We ran r²SCAN+rVV10 on the band of the O-H stretch of OH bonded to Hf and Si (one mode per cell) at the reacting site before the step O-Hf(NEtMe)(OH)2* + H2O → O-Hf(OH)3* + HNEtMe (earlier: Hf(NEtMe)4 binds at O-H and loses NEtMe as HNEtMe, then H2O replaces the grafted group's NEtMe with OH, releasing HNEtMe (twice)) on Q³ α-cristobalite SiO₂(101) surface (4.9 SiOH nm⁻²) (1.6 nm² surface cell) (remark: such values missed their lab check in r2SCAN+rVV10) and found that its ν̃_harm is 3711 1/cm, its anharmonic frequency (Morse estimate) is 3521 1/cm and its harmonic wavenumber with deuterium substituted for hydrogen is 2702 1/cm.